HSE06 run on Al6Cu2RuW (010) (Amm2, #38), 8.5-Å-thick slab finished: E_vac − E_F = 4.48 eV